Formula  Functional  Al-H distance (new bond, first product) [Å]  Mayer's bond order for the new aluminum-hydrogen bond in the first-listed product  Hirshfeld stockholder charge on the first product's aluminum atom [e]  r_Si–F (new bond in product 2) [Å]  Mayer bond order of the new Si-F bond in the second product  Hirshfeld partial charge q(Si) in the second product [e]
gas-phase formation of AlH3 and SiH3F from AlH2F and SiH4 via ligand exchange  ωB97X-D3(BJ)  1.59  0.95  0.49  1.61  1.06  0.43